DFT results

Calculations on the (101̄0) CoPd surface (No. 164) (6.8 Å thick layer) with r2SCAN yield a work function Φ of 4.84 eV. Calculations on a 2D form of Ti₂PS₂ (No. 166) (3L) with r2SCAN yield a work function Φ of 5.70 eV. With r2SCAN, we obtain for the (100) surface of SrCo2Ga5 (Immm) (9.9 Å film) a work function Φ of 4.02 eV. Calculations on the (0001) surface of Li2ZnSi (P63/mmc) (16.3 Å film) with PBEsol (remark: doubtful) yield a work function Φ of 2.31 eV. With HSE06, we obtain for a (100) thin film of AgCu₄Al₂ (approximately 8 Å thick, indexed in the ordered unit cell, with Rh on the outermost Ag sites) a work function Φ of 4.29 eV. With PBEsol, we obtain for the (001) Ta₂WO₆ surface (No. 136) (8.5 Å thick layer) a work function Φ of 3.31 eV. With HSE06, we obtain for the (100) CaFeCoC₂ surface (No. 119) (8.5 Å thick layer) a work function Φ of 4.05 eV. With r2SCAN, we obtain for the (110) Y₂Sb surface (No. 62) (7.6 Å thick layer) a work function Φ of 3.23 eV. With r2SCAN, we obtain for the (100) SrPd₂Sb surface (No. 62) (11.6 Å thick layer) a work function Φ of 4.15 eV. Calculations on the (110) surface of InSnBi (F-43m) (5.2 Å film) with PBEsol yield a work function Φ of 4.33 eV. Calculations on a (110) thin film of BaCd (roughly 9 angstroms thick) with r2SCAN yield a work function Φ of 2.49 eV. Calculations on the (101) Pt₅PdZn₄ surface (No. 123) (11.1 Å thick layer) with BEEF-vdW yield a work function Φ of 4.73 eV. With vdW-DF-cx, we obtain for the (101) BaFe₂Se₄ surface (No. 87) (4.3 Å thick layer) (remark: not the ground state; doubtful) a work function Φ of 4.16 eV. With LDA, we obtain for the (110) surface of MgTaIr2 (P4/mmm) (8.5 Å film) a work function Φ of 4.52 eV. With HSE03, we obtain for the (100) surface of PtAgCu2 (I4/mmm) (8.0 Å film) a work function Φ of 4.70 eV. With PBEsol, we obtain for a (101) thin film of La₂PdGa₁₀ (approximately 13 Å thick, indexed in the ordered unit cell, with In on the outermost Ga sites) a work function Φ of 4.02 eV.